DFT results

Within r²SCAN, MgZn3Te4 (space group Pm) is found to have a mean distance between the tellurium site and the 4 closest atoms of 2.688 angstrom.
Cu2MnSnTeSe3 (space group Cm) was studied in r²SCAN, where its mean distance between the tellurium site and the 4 closest atoms equals 2.655 angstrom.
monoclinic BeCuGaTe3 (space group Cm) was studied in HSE06, where its mean distance between the tellurium site and the 4 closest atoms equals 2.561 angstrom.
Within r²SCAN, MgCdZnTe3 (space group Cm) is found to have a mean distance between the tellurium site and the 4 closest atoms of 2.764 angstrom.
Within r²SCAN, monoclinic Cu2CdSiTe3Se (space group Cm) is found to have a mean distance between the tellurium site and the 4 closest atoms of 2.631 angstrom.
MgCdHg2Te4 (space group Pm) was studied in HSE06, where its mean distance between the tellurium site and the 4 closest atoms equals 2.832 angstrom.